Computed values

Task: estimate the DFT (PBEsol) result for a Mo interstitial defect (Mo_i) in o-HfO2 (space group No. 29) (ground-state configuration along the migration path) (remark: a rival form or path lies close; not checked against measurements).
Answer: lowest principal elastic dipole moment at charge +2 and EF = Ev (positive sign: defect expands the lattice) 13.9 eV, middle of the three eigenvalues of the elastic dipole P, charge state q = +2, Fermi level pinned at the VBM, P > 0 for expansion 21.3 eV and largest principal value of the elastic dipole tensor in charge state +2 with the Fermi level at the VBM (positive for lattice expansion) 26.3 eV

Q: What does hybrid DFT (HSE06) give for Co on Si's site in 4H-SiC (space group P63mc) (in its lowest form at each charge) (remark: not checked against measurements)?
A: The lowest principal elastic dipole moment at charge -2 and EF = Ev (positive sign: defect expands the lattice) is 5.1 eV, the middle of the three eigenvalues of the elastic dipole P, charge state q = -2, Fermi level pinned at the VBM, P > 0 for expansion is 5.1 eV and the largest principal value of the elastic dipole tensor in charge state -2 with the Fermi level at the VBM (positive for lattice expansion) is 13.3 eV.

Task: estimate the hybrid DFT (HSE06) result for the As-N pair (As_Si–N_i) in Si (most stable geometry for each charge state) (remark: the pair may not be bound).
Answer: lowest principal elastic dipole moment at charge +2 and EF = Ev (positive sign: defect expands the lattice) -7.5 eV, middle of the three eigenvalues of the elastic dipole P, charge state q = +2, Fermi level pinned at the VBM, P > 0 for expansion 7.4 eV and largest principal value of the elastic dipole tensor in charge state +2 with the Fermi level at the VBM (positive for lattice expansion) 15.2 eV

Q: What does hybrid DFT (HSE06) give for a Ca-for-Al substitution (Ca_Al) in AlN (most stable geometry for each charge state) (remark: not checked against measurements)?
A: The lowest principal elastic dipole moment at charge -1 and EF = Ev (positive sign: defect expands the lattice) is 8.0 eV, the middle of the three eigenvalues of the elastic dipole P, charge state q = -1, Fermi level pinned at the VBM, P > 0 for expansion is 22.1 eV and the largest principal value of the elastic dipole tensor in charge state -1 with the Fermi level at the VBM (positive for lattice expansion) is 22.1 eV.